Calculated properties

According to r²SCAN+rVV10, Ti3Ta [Fm-3m, no. 225] has a transport spin polarization (negative if minority spins dominate) of 30 %, an rms Fermi velocity of 3.49 10⁵ m/s, a lowest plasma frequency ω_p along any direction of 4.92 eV, a ρλ of 7.5 10⁻¹⁶ Ω m², a ρ_0λ along the optimal transport axis of 7.5 10⁻¹⁶ Ω m² and a product of bulk resistivity and mean free path along the least favourable axis of 7.5 10⁻¹⁶ Ω m².
At the r²SCAN+rVV10 level, HgCdZn [P3m1, no. 156] shows a transport spin polarization (negative if minority spins dominate) of 0.00 %, an rms Fermi velocity of 14.01 10⁵ m/s, a lowest plasma frequency ω_p along any direction of 8.81 eV, a ρλ of 9.0 10⁻¹⁶ Ω m², a ρ_0λ along the optimal transport axis of 8.6 10⁻¹⁶ Ω m² and a product of bulk resistivity and mean free path along the least favourable axis of 9.3 10⁻¹⁶ Ω m².
According to r2SCAN meta-GGA, TiWC2 [R-3m, no. 166] has a transport spin polarization (negative if minority spins dominate) of 0.00 %, a lowest plasma frequency ω_p along any direction of 4.96 eV, a maximum directional plasma frequency ω_p,max of 6.01 eV, a ρλ of 10.3 10⁻¹⁶ Ω m², a ρ_0λ along the optimal transport axis of 9.2 10⁻¹⁶ Ω m² and a product of bulk resistivity and mean free path along the least favourable axis of 13.5 10⁻¹⁶ Ω m².
According to r2SCAN meta-GGA, Ti3CdN [Pm-3m] has a transport spin polarization (negative if minority spins dominate) of 0.00 %, a lowest plasma frequency ω_p along any direction of 2.58 eV, a maximum directional plasma frequency ω_p,max of 2.58 eV, a ρλ of 20.1 10⁻¹⁶ Ω m², a ρ_0λ along the optimal transport axis of 20.1 10⁻¹⁶ Ω m² and a product of bulk resistivity and mean free path along the least favourable axis of 20.1 10⁻¹⁶ Ω m².
At the r²SCAN+D4 level, Bi3Po2Te2 [R-3m] shows a transport spin polarization (negative if minority spins dominate) of 0.00 %, an rms Fermi velocity of 6.91 10⁵ m/s, an a-axis plasma frequency of 4.58 eV, a ħω_p,b of 4.58 eV, a c-axis plasma frequency of 3.22 eV and a lowest plasma frequency ω_p along any direction of 3.22 eV.
At the r²SCAN+rVV10 level, Ba2CdTaO6 [Fm-3m] shows a transport spin polarization (negative if minority spins dominate) of 0.00 %, an rms Fermi velocity of 3.71 10⁵ m/s, a lowest plasma frequency ω_p along any direction of 3.03 eV, a ρλ of 20.4 10⁻¹⁶ Ω m², a ρ_0λ along the optimal transport axis of 20.4 10⁻¹⁶ Ω m² and a product of bulk resistivity and mean free path along the least favourable axis of 20.4 10⁻¹⁶ Ω m².
According to r²SCAN+rVV10, Bi2TeSe [R-3m, no. 166] has a transport spin polarization (negative if minority spins dominate) of 0.00 %, an rms Fermi velocity of 11.39 10⁵ m/s, a lowest plasma frequency ω_p along any direction of 5.93 eV, a ρλ of 10.5 10⁻¹⁶ Ω m², a ρ_0λ along the optimal transport axis of 9.0 10⁻¹⁶ Ω m² and a product of bulk resistivity and mean free path along the least favourable axis of 15.4 10⁻¹⁶ Ω m².
According to r2SCAN meta-GGA, Ba2BiCdO6 [Fm-3m] has a transport spin polarization (negative if minority spins dominate) of 0.00 %, a lowest plasma frequency ω_p along any direction of 2.71 eV, a maximum directional plasma frequency ω_p,max of 2.71 eV, a ρλ of 25.6 10⁻¹⁶ Ω m², a ρ_0λ along the optimal transport axis of 25.6 10⁻¹⁶ Ω m² and a product of bulk resistivity and mean free path along the least favourable axis of 25.6 10⁻¹⁶ Ω m².
According to r²SCAN+rVV10, 2H-TaTe2 [P63/mmc] has a transport spin polarization (negative if minority spins dominate) of 0.00 %, an rms Fermi velocity of 1.29 10⁵ m/s, a lowest plasma frequency ω_p along any direction of 0.32 eV, a ρλ of 686.0 10⁻¹⁶ Ω m², a ρ_0λ along the optimal transport axis of 624.3 10⁻¹⁶ Ω m² and a product of bulk resistivity and mean free path along the least favourable axis of 855.0 10⁻¹⁶ Ω m².
At the r2SCAN meta-GGA level, CdIn2Sn [P4/mmm, no. 123] shows a transport spin polarization (negative if minority spins dominate) of 0.00 %, a lowest plasma frequency ω_p along any direction of 9.21 eV, a maximum directional plasma frequency ω_p,max of 9.51 eV, a ρλ of 8.3 10⁻¹⁶ Ω m², a ρ_0λ along the optimal transport axis of 8.1 10⁻¹⁶ Ω m² and a product of bulk resistivity and mean free path along the least favourable axis of 8.4 10⁻¹⁶ Ω m².
According to r2SCAN meta-GGA, LiHfS2 [P6_3/mmc, no. 194] has a transport spin polarization (negative if minority spins dominate) of 0.00 %, a lowest plasma frequency ω_p along any direction of 1.28 eV, a maximum directional plasma frequency ω_p,max of 3.47 eV, a ρλ of 18.6 10⁻¹⁶ Ω m², a ρ_0λ along the optimal transport axis of 13.4 10⁻¹⁶ Ω m² and a product of bulk resistivity and mean free path along the least favourable axis of 83.9 10⁻¹⁶ Ω m².
According to r2SCAN meta-GGA, Ag3Au2In [Pmmm] has a transport spin polarization (negative if minority spins dominate) of 0.00 %, a lowest plasma frequency ω_p along any direction of 7.20 eV, a maximum directional plasma frequency ω_p,max of 8.13 eV, a ρλ of 10.9 10⁻¹⁶ Ω m², a ρ_0λ along the optimal transport axis of 10.2 10⁻¹⁶ Ω m² and a product of bulk resistivity and mean free path along the least favourable axis of 12.6 10⁻¹⁶ Ω m².
At the r2SCAN meta-GGA level, V4Mo3 [R-3, no. 148] shows a transport spin polarization (negative if minority spins dominate) of 0.00 %, a lowest plasma frequency ω_p along any direction of 5.04 eV, a maximum directional plasma frequency ω_p,max of 5.31 eV, a ρλ of 8.3 10⁻¹⁶ Ω m², a ρ_0λ along the optimal transport axis of 7.7 10⁻¹⁶ Ω m² and a product of bulk resistivity and mean free path along the least favourable axis of 8.7 10⁻¹⁶ Ω m².
According to r2SCAN meta-GGA, Al2CN [Pm, no. 6] has a transport spin polarization (negative if minority spins dominate) of -10 %, a lowest plasma frequency ω_p along any direction of 0.43 eV, a maximum directional plasma frequency ω_p,max of 6.11 eV, a ρλ of 28.3 10⁻¹⁶ Ω m², a ρ_0λ along the optimal transport axis of 9.5 10⁻¹⁶ Ω m² and an rms Fermi velocity of 7.17 10⁵ m/s.
According to r2SCAN meta-GGA, KMoS [P6_3/m, no. 176] has a transport spin polarization (negative if minority spins dominate) of -4 %, a lowest plasma frequency ω_p along any direction of 0.65 eV, a maximum directional plasma frequency ω_p,max of 3.51 eV, a ρλ of 57.7 10⁻¹⁶ Ω m², a ρ_0λ along the optimal transport axis of 21.1 10⁻¹⁶ Ω m² and a product of bulk resistivity and mean free path along the least favourable axis of 422.8 10⁻¹⁶ Ω m².
At the r2SCAN meta-GGA level, Sc3TiN4 [Cmmm] shows a transport spin polarization (negative if minority spins dominate) of 0.00 %, a lowest plasma frequency ω_p along any direction of 4.68 eV, a maximum directional plasma frequency ω_p,max of 4.89 eV, a ρλ of 16.1 10⁻¹⁶ Ω m², a ρ_0λ along the optimal transport axis of 15.5 10⁻¹⁶ Ω m² and a product of bulk resistivity and mean free path along the least favourable axis of 16.9 10⁻¹⁶ Ω m².
At the r2SCAN meta-GGA level, Ta4Be2C5 [P-3m1, no. 164] shows a transport spin polarization (negative if minority spins dominate) of 0.00 %, a lowest plasma frequency ω_p along any direction of 2.78 eV, a maximum directional plasma frequency ω_p,max of 5.86 eV, a ρλ of 14.2 10⁻¹⁶ Ω m², a ρ_0λ along the optimal transport axis of 10.8 10⁻¹⁶ Ω m² and a product of bulk resistivity and mean free path along the least favourable axis of 39.5 10⁻¹⁶ Ω m².
At the r2SCAN meta-GGA level, WAl [P4/nmm] shows a transport spin polarization (negative if minority spins dominate) of 0.00 %, a lowest plasma frequency ω_p along any direction of 2.99 eV, a maximum directional plasma frequency ω_p,max of 5.18 eV, a ρλ of 14.0 10⁻¹⁶ Ω m², a ρ_0λ along the optimal transport axis of 11.0 10⁻¹⁶ Ω m² and a product of bulk resistivity and mean free path along the least favourable axis of 30.5 10⁻¹⁶ Ω m².
At the r²SCAN+rVV10 level, Bi2In2Se5 [P-3m1, no. 164] shows a transport spin polarization (negative if minority spins dominate) of 0.00 %, an rms Fermi velocity of 3.89 10⁵ m/s, a lowest plasma frequency ω_p along any direction of 1.01 eV, a ρλ of 84.9 10⁻¹⁶ Ω m², a ρ_0λ along the optimal transport axis of 67.7 10⁻¹⁶ Ω m² and a product of bulk resistivity and mean free path along the least favourable axis of 172.8 10⁻¹⁶ Ω m².
At the r²SCAN+rVV10 level, YRhSi2 [Cmcm, no. 63] shows a transport spin polarization (negative if minority spins dominate) of 0.00 %, an rms Fermi velocity of 6.57 10⁵ m/s, a lowest plasma frequency ω_p along any direction of 2.95 eV, a ρλ of 13.0 10⁻¹⁶ Ω m², a ρ_0λ along the optimal transport axis of 8.6 10⁻¹⁶ Ω m² and a product of bulk resistivity and mean free path along the least favourable axis of 34.2 10⁻¹⁶ Ω m².
According to r2SCAN meta-GGA, NbMo [Pm-3m] has a transport spin polarization (negative if minority spins dominate) of 0.00 %, a lowest plasma frequency ω_p along any direction of 8.41 eV, a maximum directional plasma frequency ω_p,max of 8.41 eV, a ρλ of 6.5 10⁻¹⁶ Ω m², a ρ_0λ along the optimal transport axis of 6.5 10⁻¹⁶ Ω m² and a product of bulk resistivity and mean free path along the least favourable axis of 6.5 10⁻¹⁶ Ω m².
At the r2SCAN meta-GGA level, Ti3NiPd2O [Fd-3m, no. 227] shows a transport spin polarization (negative if minority spins dominate) of 0.00 %, a lowest plasma frequency ω_p along any direction of 2.50 eV, a maximum directional plasma frequency ω_p,max of 2.50 eV, a ρλ of 18.2 10⁻¹⁶ Ω m², a ρ_0λ along the optimal transport axis of 18.2 10⁻¹⁶ Ω m² and a product of bulk resistivity and mean free path along the least favourable axis of 18.2 10⁻¹⁶ Ω m².
At the r²SCAN+rVV10 level, NbTe3 [Cmcm, no. 63] shows a transport spin polarization (negative if minority spins dominate) of 0.00 %, an rms Fermi velocity of 4.92 10⁵ m/s, a lowest plasma frequency ω_p along any direction of 1.50 eV, a ρλ of 25.6 10⁻¹⁶ Ω m², a ρ_0λ along the optimal transport axis of 13.3 10⁻¹⁶ Ω m² and a product of bulk resistivity and mean free path along the least favourable axis of 98.6 10⁻¹⁶ Ω m².
At the r2SCAN meta-GGA level, Na7CN2 [R-3m, no. 166] shows a transport spin polarization (negative if minority spins dominate) of 0.00 %, a lowest plasma frequency ω_p along any direction of 0.08 eV, a maximum directional plasma frequency ω_p,max of 5.00 eV, a ρλ of 26.1 10⁻¹⁶ Ω m², a ρ_0λ along the optimal transport axis of 17.4 10⁻¹⁶ Ω m² and an rms Fermi velocity of 8.57 10⁵ m/s.